Task: estimate the OFR2 result for V_Nb⁰ in tetragonal ordered Ta0.5Nb0.5W3 in No. 123 (32-atom cell, from the pure elements) (remark: doubtful: it includes the strain energy of another functional's geometry).
Answer: energy of formation 4.5 eV

Task: estimate the DFT (PBEsol) result for V_Mg⁰ (next to 12 Co and 4 Mg) in trigonal Co8HfMg3 in No. 156 (36-atom cell, from the pure elements).
Answer: energy of formation 2.5 eV

Q: What does HSE06 hybrid DFT give for rhombohedral Ba3OS4Si in No. 160?
A: The optical transition energy (median) is 7.756 eV and the ΔE_mix vs. P-43m Ba3SiO5 and P-43m Ba3SiS5 is -22.82 meV atom⁻¹.

Q: What does AM05 give for SnSiGe2 in P-4m2?
A: The calculated E_gap (HOMO-LUMO) is 0.000 eV.

Task: estimate the BEEF-vdW result for triclinic CoNiSe8V4 in No. 2 (remark: doubtful: it includes the strain energy of another functional's geometry).
Answer: ΔE_mix vs. C2/m NiV2Se4 and C2/m CoV2Se4 -0.490 meV atom⁻¹

Task: estimate the r2SCAN+D3(BJ) result for trigonal SSe15Ta4Zr4 in No. 156.
Answer: a-axis lattice constant 7.254 Å and unit-cell parameter c 12.37 Å

Q: What does HSE06 hybrid DFT give for the (001) face of orthorhombic silver sulfide in No. 19 (10.6 Å film) (remark: doubtful: it includes the strain energy of another functional's geometry)?
A: The γ_surf is 0.3 J/m^2.

Q: What does r2SCAN+rVV10 give for the (110) surface of Ca3CuN2O in P4/mmm (4.9 Å film)?
A: The density of electronic states g(E) within roughly 0.2 eV on either side of the Fermi level is 0.739 states/eV per atom.

Q: What does PBEsol+DMFT give for trigonal AlF6Fe in No. 163?
A: The maximum long-time d-shell magnetic moment in the paramagnetic phase is 4.813 μB and the maximum equal-time d-shell moment is 4.831 μB.

Q: What does HSE06 hybrid DFT give for Pt_Ru in tetragonal RuSn2 in No. 140 (1 in 8)?
A: The density of electronic states g(E) within roughly 0.4 eV on either side of the Fermi level is 0.407 states/eV per atom.

Q: What does DFT (PBEsol) give for the (100) face of tetragonal IrMgZn2 in No. 119 (5.6 Å film)?
A: The γ_surf is 1.5 J/m^2.

Q: What does HSE03 give for tetragonal HoRu2Si2 in No. 139?
A: The total magnetic moment per atom is 0.8 μ_B/atom.

Task: estimate the HSE06 hybrid DFT result for the (110) surface of Pt4Pd5Zn4 in I4/m (20.5 Å film).
Answer: WF 4.9 eV

Task: estimate the r2SCAN meta-GGA result for Ta_Mo in orthorhombic MgMoO4Sc in No. 74 (12.5% Ta) (remark: doubtful: the cells may differ in a second way, such as a distortion that only some of them made, so their differences needn't come from the stated change).
Answer: average nearest-neighbor distance at the 6-coordinate dopant site 2.038 Å

Task: estimate the DFT-LDA result for cubic GaGeNb6 in No. 200.
Answer: density of electronic states g(E) within roughly 0.4 eV on either side of the Fermi level 1.206 states/eV per atom

Task: estimate the HSE06 hybrid DFT result for the (110) surface of Au5Ag2 in C2/c (9.3 Å film).
Answer: density of electronic states g(E) within roughly 0.2 eV on either side of the Fermi level 0.238 states/eV per atom

Task: estimate the r2SCAN+rVV10+SOC result for tetragonal Al2CdIn5Sb8 in No. 81 (middle pair) (remark: doubtful: it includes the strain energy of another functional's geometry).
Answer: E_int of the pair (< 0 for attraction) 0.194 eV

Q: What does r2SCAN meta-GGA give for Te_Se (3-fold site) in rhombohedral Mo3Se4 in No. 148 (3.12% Te)?
A: The a-axis lattice constant is 9.742 Å, the unit-cell parameter c is 11.33 Å, the average nearest-neighbor distance at the 3-coordinate dopant site is 2.739 Å and the lattice volume change on a per-atom basis is 0.381 %.

Task: estimate the r2SCAN meta-GGA result for Pt2In3Ga in Pn-3m.
Answer: ΔE_mix vs. Fm-3m PtIn2 and Fm-3m PtGa2 45.06 meV atom⁻¹

Task: estimate the PET-MAD-S 1.6 (machine-learned potential) result for tetragonal Mo2Pt12W in No. 87.
Answer: elastic stiffness constant C44 132.9 GPa, largest normal-mode wavenumber at the simulation cell's Brillouin-zone center 185.5 cm^-1, ΔE_mix vs. I4/m MoPt4 and I4/m WPt4 0.415 meV atom⁻¹, Poisson's ratio ν_H in the Hill approximation 0.310, polycrystalline longitudinal sound velocity 4.471 km/s and polycrystalline shear wave velocity 2.347 km/s

Task: estimate the HSE06 hybrid DFT result for monoclinic GaMgN4PZn in No. 7.
Answer: ρ 4.742 g cm⁻³, mean nearest-neighbour distance 1.777 Å, a-axis lattice constant 5.088 Å, unit-cell parameter b 5.567 Å, unit-cell parameter c 7.933 Å and angle between the a and c axes of the conventional cell 129.8 °

Q: What does DFT (PBEsol) give for the (11-20) surface of SrHSBr in P63mc (4.7 Å film)?
A: The γ_surf is 0.3 J/m^2.

Task: estimate the DD-r2SCANH result for In_Ag in cubic silver tetracyanoborate in No. 215 (1 in 4).
Answer: calculated maximum bandgap in the neighbourhood of the Fermi energy 6.933 eV and calculated E_gap (HOMO-LUMO) 6.933 eV

Task: estimate the r2SCAN+D3(BJ) result for cubic CuMgPtSc in No. 216.
Answer: density of electronic states g(E) within roughly 0.4 eV on either side of the Fermi level 0.527 states/eV per atom

Task: estimate the HSE12s result for the (11-20) surface of HgZn3STe3 in P3m1 (10.6 Å film).
Answer: E_vac − E_VBM 5.6 eV

Task: estimate the DFT (PBEsol) result for a (100) film of MoRu2Ni (about 8 Å thick ({11-20} on the underlying hexagonal axes), with Co for the outermost Ni).
Answer: WF 4.4 eV

Task: estimate the HSE06 hybrid DFT result for the (10-10) surface of Pt3Sn in P63/mmc (9.8 Å film) (remark: doubtful: it includes the strain energy of another functional's geometry).
Answer: γ_surf 1.3 J/m^2

Task: estimate the r2SCAN+rVV10 result for the (010) face of orthorhombic Ni2P3Ti4 in No. 38 (16.1 Å film).
Answer: γ_surf 2.5 J/m^2

Q: What does HISS give for the (010) face of orthorhombic CuSr2 in No. 62 (6.4 Å film) (remark: doubtful: it includes the strain energy of another functional's geometry)?
A: The γ_surf is 0.5 J/m^2.

Task: estimate the r2SCAN meta-GGA result for the (110) face of orthorhombic AlCsSe2 in No. 40 (8.3 Å film).
Answer: γ_surf 0.4 J/m^2

Task: estimate the DFT (PBEsol) result for orthorhombic HfSc3 in No. 59.
Answer: density of electronic states g(E) within roughly 0.4 eV on either side of the Fermi level 1.479 states/eV per atom, arithmetic mean of the Voigt and Reuss shear moduli 40.62 GPa, E_Hill 102.0 GPa, largest normal-mode wavenumber at the simulation cell's Brillouin-zone center 217.4 cm^-1, Poisson's ratio ν_H in the Hill approximation 0.256 and polycrystalline longitudinal sound velocity 4.660 km/s

Q: What does r2SCAN meta-GGA give for hexagonal InSn3 in No. 187?
A: The density of electronic states g(E) within roughly 0.2 eV on either side of the Fermi level is 0.449 states/eV per atom and the average electron speed at the Fermi level is 11.46 10⁵ m/s.